Computed values

Within PBEsol, a single Ru adatom on the Mo(110) surface alloy with 25 at.% Co in the outermost layer (remark: the added element's arrangement is assumed) is found to have a ΔE for adatom–surface atom exchange of 0.464 eV.
The reaction HfCl4 → HfCl3* + Cl* at a full inhibitor layer of pyridine (bound by pyridine → C5H4N* + ½ H2; 4.5 per nm²), less one molecule per cell, on clean (100) surface of TiN (1.78 nm² surface unit cell, gas-phase pressure of 10 Pa) was studied in transition-state theory on optB88-vdW//r²SCAN+rVV10 (remark: not checked against measurements; an unconfirmed saddle; other bonds change too; with estimated vibrations), where its Arrhenius activation energy E$_{a}$ with the adsorbed state as initial state, T = 250 °C equals 0.85 eV, its log k (base 10, k in s⁻¹) for the surface reaction from the adsorbed state at 250 °C equals 4.9, its log10 of the reverse rate constant in s⁻¹ at 250 °C equals 6.6 and its log₁₀ of the forward reaction rate per surface site (s⁻¹) at 250 °C, back reaction ignored equals -0.2.
The $\mathrm{K_{i}}$ defect in hexagonal La$_{2}$O$_{3}$ [#164] (in the lowest-lying minimum on its diffusion path) was studied in PBEsol (remark: not checked against measurements), where its lowest principal value of the elastic dipole tensor for q = +1, E$_{F}$ = E$_{VBM}$ (positive = expansive) equals 6.4 eV, its intermediate principal value of the elastic dipole tensor (positive = expansive) for charge state +1, Fermi level at the VBM equals 13.7 eV and its highest elastic dipole principal value for the defect with charge +1, Fermi level at the top of the valence band (expansion positive) equals 13.7 eV.
atomic H adsorbed on W(110), with half a layer of O in threefold hollows (2×1) (coverage 0.88 per nm²) was studied in RPBE (remark: not checked against measurements), where its adsorption energy E$_{ads}$ (negative = exothermic) equals -2.63 eV and its adsorption energy E$_{ads}$, with ½ E(H$_{2}$) as the adsorbate reference equals -0.34 eV.
CH$_{3}$OH(a) → CH$_{3}$O(a) + H(a) on the Ni(111) facet was studied in r²SCAN+rVV10//rev-vdW-DF2 (remark: not checked against measurements), where its energy of reaction with all species adsorbed separately equals -0.82 eV.
a pair of neutral Br and Os atoms in vacuum (lowest state found, E(AB) − E(A) − E(B)) was studied in scalar-relativistic r²SCAN (remark: not checked against measurements; lacks spin-orbit coupling, which matters here), where its pair potential V(r) at r = 1.8 Å equals 1.274 eV, its pair potential V(r) at r = 2 Å equals -2.204 eV and its pair potential V(r) at r = 2.2 Å equals -3.185 eV.
Within r²SCAN, the chlorine-on-oxygen substitutional defect in amorphous indium-gallium-zinc oxide (In:Ga:Zn molar ratio of 3:1:1) (charge +1, as a chloride ion, with Cl bonded to Ga at 2.26 Å, Ga at 2.55 Å, In at 2.62 Å) (remark: a learned potential made the glass) is found to have an ω$_{max}$ of the defect (harmonic, host fixed) of 320 cm⁻¹ and a net atomic charge of that Cl from Bader analysis of -0.65 e.
An O atom (neighbours Ga at 1.81 Å (which has 3 O), Ga at 1.88 Å (4 O), In at 2.19 Å (5 O); 2.78 Å from the defect) at an O vacancy (charge +1; the missing O was bonded to 3 Ga; nearest metals Ga at 1.7 Å, Ga at 2.1 Å, Ga at 2.4 Å, Ga at 3.4 Å and In at 3.6 Å) in a-InGaZnO (In:Ga:Zn = 1:4:1) was studied in HSE06 on r²SCAN geometries (remark: a learned potential made the glass; this form is never the stable one in HSE06), where its site-projected s spin magnetisation (PAW sphere) equals 0.005 electrons and its p-orbital spin population in the atom's PAW sphere equals 0.063 electrons.
Within ωB97M(2) with measured sublimation enthalpies and rev-vdW-DF2's formation energy of the solid, the reaction Mo(CO)6(g) + 4 SiH3Cl(g) → MoSi2(s) + 2 SiCl2(g) + 6 CO(g) + 6 H2(g) (remark: the same calculation in ωB97M-V missed its lab check) is found to have a ΔH(298 K) of reaction of 4.16 eV.
Within r²SCAN, an O atom (bonded to 1 In and 3 Zn; 2.63 Å from the defect) at an O vacancy (charge 0; the missing O was bonded to 1 In and 3 Zn; nearest metals Zn at 1.6 Å, In at 1.7 Å, Zn at 1.8 Å, Zn at 2.8 Å and Zn at 3.3 Å) in amorphous InGaZnO$_{4}$ (remark: not checked against measurements; a learned potential made the glass; includes a lasting rearrangement of the glass; with the core hole its sign may differ) is found to have a ΔE$_{B}$(O 1s, initial state) with respect to the pristine-film O average of -0.05 eV and an initial-state contribution to the O 1s binding energy shift, referenced to the same atom with no defect present of -0.08 eV.
When ZrSi2 (Cmcm) is measured, the work function is 3.9 eV. a ZrSi$_{2}$(110) slab [#63] (outer planes as cut: Si/Si/Si/Si at depths of 0.0/0.7/1.1/1.8 Å, axes: 3.7 × 14.8 × 3.7 Å) was studied in RPBE//rev-vdW-DF2 (remark: not checked against measurements), where its electron work function equals 4.76 eV.
Within B2GP-PLYP-D3(BJ)//ωB97X-D3(BJ), F atom elimination from SnOF upon gas-phase electron capture to leave the SnO⁻ anion (remark: not checked against measurements) is found to have a thermochemical threshold E$_{th}$(0 K) of 2.18 eV.
Within transition-state theory on ωB97M-V//r²SCAN+rVV10, the reaction SiH4 → SiH3* + H* (opening one of the surface's Si-Si bonds) on Si(110), with one H on each top Si atom (1.25 nm² cell, gas at 10 Pa) (remark: r2SCAN+rVV10 missed its lab check on sticking probabilities; with estimated vibrations) is found to have a log k (base 10, k in s⁻¹) for the surface reaction from the adsorbed state at 250 °C of -16.6.
a free-standing (100) film of 16 cation layers cut from tetragonal (P42/nmc) Hf0.5Zr0.5O2 (indexed on a 3.6 × 3.6 × 5.2 Å cell, Hf and Zr in alternate planes, bare) was studied in r²SCAN+rVV10 (remark: the same calculation in HSE06 missed its lab check; the k-mesh can miss a band edge), where its bulk-referenced ionization potential (average of the two surfaces) equals 6.20 eV.
F on N's site next to interstitial F in wurtzite GaN [P63mc] (charge +1, atom: F with 2 Ga at 1.92 to 1.93 Å and 1 F at 2.13 Å, part of the defect) was studied in PBEsol ΔSCF on r²SCAN geometries (remark: such values missed their lab check, which had only other elements), where its F 1s core-level shift with respect to F_N in the +2 charge state equals -1.33 eV.
aminated monoclinic HfO2(001), with 3.8 bridging NH2 and 3.8 bridging OH per nm², after replacing 2.8 NH2 per nm² by F (1.05 nm² supercell) was studied in r²SCAN+rVV10 (remark: the starting surface has a lower form), where its broken back-bond count per simulation cell equals 0.0.
Within ωB97M-V/C-PCM//B3LYP-D4, Si–O hydrolysis (cluster: SiF$_{3}$-OSi(OH)$_{3}$, model for: SiO$_{2}$, reagent and solvent: water) (extra explicit H2O: 3, medium: pure water, mechanism: associative) (remark: this method missed its lab check; the change with temperature is unreliable) is found to have a log10 of the per-bond transition state theory rate in s⁻¹ at 80 °C in pure H2O of 5.6 and a log10 of the per-bond transition state theory rate in s⁻¹ at 160 °C in pure H2O of 5.1.
Within optB88-vdW//rev-vdW-DF2, the reaction Ru(dmpd)2(g) + 3 H2(g) → Ru(s) + 7 C2H4(g) (dmpd: 2,4-dimethylpentadienyl) (remark: this method missed its lab check, putting depositions too far uphill) is found to have a reaction energy from total electronic energies of 2.26 eV, a reaction Gibbs energy at 200 °C with all gaseous species at partial pressures of 1 bar of -0.64 eV, a reaction Gibbs energy at 300 °C with all gaseous species at partial pressures of 1 bar of -1.27 eV and a reaction Gibbs energy at 400 °C with all gaseous species at partial pressures of 1 bar of -1.88 eV.
The $\mathrm{Ge_{Si}}$–$\mathrm{O_{i}}$ complex in α-quartz SiO$_{2}$ [#154] (charge -1, spin 1/2, about C1 symmetry, nucleus: Ge with 5 O at 1.76 to 1.91 Å, part of the defect, 1.91 Å from the atom with the most spin) was studied in DD-PBE0 on HSE06 geometries, where its e²qQ/h of ⁷³Ge equals -17.6 MHz and its Voronoi atomic spin population ρ equals -0.024 electrons.
Within LDA, YAlO3 [Pnma] is found to have an ε$_{s}$ (at 0 K) of 16.1.
the gas-phase reaction Ca(mmp)2 → Ca(mmp) + mmp (mmp: 1-methoxy-2-methyl-2-propoxo) was studied in a collision-limit estimate on PBE0-D3(BJ) (remark: not checked against measurements), where its log10 of the upper-bound first-order rate constant (s⁻¹) in the high-pressure limit at 200 °C equals -27.7, its log10 of the upper-bound first-order rate constant (s⁻¹) in the high-pressure limit at 300 °C equals -19.2 and its log10 of the upper-bound first-order rate constant (s⁻¹) in the high-pressure limit at 400 °C equals -13.3.
a pair of neutral Ni and Ga atoms in vacuum (different orbitals for different spins, lowest state found) was studied in scalar-relativistic Hartree-Fock (remark: unlike r2SCAN's), where its net number of unpaired spins at a separation of 1.6 Å equals 3 and its net number of unpaired spins at a separation of 1.8 Å equals 3.
gaseous SiH2(NEtMe) (name: (ethylmethylamido)dihydridosilicon) was studied in binary-encounter-Bethe (BEB) theory on Hartree-Fock orbitals with an ωB97M-V threshold (remark: not checked against measurements), where its total electron-impact ionization cross section at the peak equals 14.3 Å² and its position of the maximum in the electron ionisation cross-section equals 71 eV.
Within harmonic transition-state theory on optB88-vdW//rev-vdW-DF2, the elementary step BHOC(CH$_{3}$)(CHC(CH$_{3}$)(O))* → BOC(CH$_{3}$)(CHC(CH$_{3}$)(O))* + H* over the Rh(211) slab (remark: the same calculation in rev-vdW-DF2 missed its lab check on barriers; a bond is so stretched that an adsorbate may be little more than its pieces) is found to have a log10 k$_{f}$(200 °C) in s⁻¹ of 12.8, a log10 k$_{f}$(300 °C) in s⁻¹ of 12.8 and a log10 k$_{f}$(400 °C) in s⁻¹ of 12.8.